DFT results

(101) surface of α-cristobalite SiO2 with 4.9 Q³ silanols/nm², band of the Si-O stretch of O bonded to Hf and Si (mixed with the Hf-O stretch of O bonded to Hf and Si; one mode per cell) at the reacting site before the step Hf-O-H* + SiH(NMe2)3 → Hf-O-SiH(NMe2)2* + HNMe2 (earlier: HfCl4 binds at O-H and loses Cl as HCl, then H2O replaces the grafted group's Cl with OH, releasing HCl (three times)), 1.6 nm² supercell
functional: r2SCAN+rVV10
remark: not checked against measurements
IR intensity per cell with the field normal to the surface: 380 km/mol

unmodified copper (111), ordered monolayer of the alcohol C10H5F17O (R-OH → RO* + ½ H2, R = 1H,1H,2H,2H-perfluorodecyl), areal density 3.04 nm⁻², 1-molecule supercell
functional: rev-vdW-DF2
remark: this kind of calculation missed its lab check; such tilts were far too large
angle between the chain axis and the surface normal: 45 degrees

m-HfO2(001), aminated, with bridging NH2 and bridging OH densities of 3.8 and 3.8 per nm² respectively, band of the O-H stretch of hydrogen-bonded OH bonded to two Hf (the lower in wavenumber of 2 such; one mode per cell) at the reacting site after the step N-H* + MoO2Cl2 → N-MoO2Cl* + HCl, 1.1 nm² supercell
functional: rev-vdW-DF2
remark: such values missed their lab check in r2SCAN+rVV10; the product may have lower forms
harmonic frequency ω: 2665 1/cm

Al2O3 on GaSb(001) with Ga termination, O atom (bonded to 3 Al at 1.72 to 1.87 Å; 1.8 Å into the amorphous Al2O3 from the interface) in a stack
functional: HSE06 ΔSCF
remark: atoms' shifts narrowly missed their lab check; one small model of the interface
O 1s CLS vs. mean BE inside a-Al2O3: -0.35 eV